Calculated properties

At the DFT (r2SCAN) level, a neutral Mg vacancy in BaMg2P2 (space group I4/mmm) (45-atom cell) shows a calculated widest gap near the Fermi level of 1.141 eV and a calculated gap between filled and empty levels of 0.000 eV. At the r2SCAN+SOC level, NaLiS (space group P4/nmm) shows a calculated widest gap near the Fermi level of 3.905 eV and a calculated gap between filled and empty levels of 3.905 eV.